| crystal | space group | case | theory | remark | result |
|---|---|---|---|---|---|
| splitting of adsorbed H2 into 2 adsorbed hydrogen atoms on the ruthenium (10-15) surface carrying 5.9 C2H5 species per square nanometer | - | surface cell area 1.35 nm² | harmonic transition-state theory on RPBE//rev-vdW-DF2 | the barrier may be too high, as the path starts above the reactants' lowest state; counts from the reactant's rearranged layer; the top may be too high, as its layer is in a higher form than the reactant's; the search may have missed a lower arrangement of the layer | log10 of the reactive sticking probability at 300 °C, assuming no blocking by the layer -8.7 |
| OH-terminated amorphous Al2O3 (7.2 OH nm⁻²) | - | reaction O-H* + Ru(C6H6)(chd) → O-Ru(C6H6)(chd·H)* (Ru(C6H6)(chd) = (benzene)(1,3-cyclohexadiene)ruthenium), 1.11 nm² supercell, gas pressure 10 Pa | transition-state theory on ωB97M-V//r2SCAN+rVV10 | r2SCAN+rVV10 missed its lab check on sticking probabilities; a lower path may exist; one patch of a glass that a learned potential made; other bonds change too; the slab has a lower form | base-10 logarithm of the reverse rate coefficient in s⁻¹ at 250 °C 5.9 |
| F-43m InAs host with selenium incorporated at 3.7% of the arsenic lattice positions (6.6×10²⁰ cm⁻³) | - | periodic doping, neutral charge state, lattice vectors held at pristine r2SCAN+rVV10 values, SOC off | r²SCAN | not checked against measurements | host-core-aligned shift of the valence band maximum (VBM) with doping -0.068 eV; spectral weight retained by the valence band edge 97 %; fraction of the valence band edge state on selenium 1.4 %; CBM shift upon doping, with host-core alignment -0.089 eV; retained spectral weight at the conduction band minimum (CBM) 99 %; fraction of the conduction band edge state on selenium 1.6 % |
| α-cristobalite SiO2(101) slab bearing 4.9 NH2 per square nanometer of surface | - | band of the wag of NH2 bonded to Si (mixed with the Si-N stretch of NH2 bonded to Si; 2 modes per cell) at the reacting site after the step N-H* + HfCl4 → N-HfCl3* + HCl, cell area 1.6 nm² | rev-vdW-DF2 | such values missed their lab check in r2SCAN+rVV10; one of several forms of this termination; the product may have lower forms; less sure, as it couples to atoms that were held | mean harmonic wavenumber weighted by IR intensity 605 cm⁻¹ |
| amorphous phase of In-Ga-Zn-O with 2:1:3 cation stoichiometry | - | Zn atom (neighbours O at 1.88 and 1.96 Å; H at 1.59 Å; nearest metal Zn at 2.66 Å; 1.59 Å from the defect) at an O vacancy holding two H (charge +2; as one H on metal and a hydroxyl; the missing O was bonded to 1 In and 2 Zn; nearest metals Zn at 1.9 Å, In at 2.2 Å, Zn at 2.4 Å, In at 3.1 Å and Zn at 3.6 Å) | HSE06 ΔSCF on r2SCAN geometries | not checked against measurements; a learned potential made the glass; without the cell's charged background, about 0.2 eV higher per unit of positive charge | Zn 2p core-level binding energy shift relative to the Zn average in the defect-free film 1.25 eV |
| hexagonal V2GaC | P6_3/mmc | (10-11)-oriented single crystal, current in the (10-11) plane at 90° to [-12-10], completely diffuse boundary scattering at the surfaces | r2SCAN + a Boltzmann size-effect model | not checked against measurements; its bulk resistivity comes from a calculation that missed its lab check | resistivity of a 5 nm wide square wire at 295 K 81.9 μΩ-cm; resistivity of a 10 nm wide square wire at 295 K 61.5 μΩ-cm; resistivity of a 20 nm wide square wire at 295 K 51.0 μΩ-cm |
| ClF3 adsorbed on Si(100)-(2×1) with one NH2 and one H per dimer, all NH2 on the same side of the row | - | undissociated, 0.85 molecules/nm² | HSE06-D3//r2SCAN+rVV10 | not checked against measurements; at best metastable, as a reacted form is lower in r2SCAN+rVV10 | adsorption energy, defined as E(adsorbate/surface) − E(surface) − E(free adsorbate) -0.89 eV |
| oxygen vacancy (V_O) in amorphous indium zinc oxide with In:Zn = 2:1 | - | sample #2, 168 atoms | r2SCAN + transition-state theory | a learned potential made the glass; not checked against measurements; the highest saddle's energy is only estimated | Ea of defect diffusion in charge state +2, 100–400 °C 0.96 eV; log10 of the Arrhenius prefactor of the diffusivity in cm²/s for charge +2 between 100 and 400 °C -1.7 |